Simulation summary

elementary step *HN(CH3)2 → *N(CH3)2 + *H on the Si/Ti-terminated (131) facet of TiSi2 (C54 structure, a < b < c) by r2SCAN+rVV10//rev-vdW-DF2 (remark: the same calculation in rev-vdW-DF2 missed its lab check) → activation barrier from the adsorbed reactant 1.01 eV, energy of the transition state relative to the gas-phase reactant -0.79 eV
decomposition C2H5* → C2H4* + H* over Ni-terminated δ-Ni2Si(100), indexed with b < a < c by r2SCAN+rVV10//rev-vdW-DF2 (remark: the same calculation in rev-vdW-DF2 missed its lab check) → activation barrier from the adsorbed reactant 0.23 eV
surface step SiH2Cl(ads) → SiH2(ads) + Cl(ads) on CsCl-structured RuSi(110) with mixed Ru/Si termination by RPBE//rev-vdW-DF2 → activation barrier from the adsorbed reactant 0.98 eV
formation of 2 CCC* from open-chain C6* on Mo3Si(110) with Si termination, chain-C6: a chain of bare carbon atoms by RPBE//rev-vdW-DF2 (remark: a much lower path may exist) → activation barrier from the adsorbed reactant 1.87 eV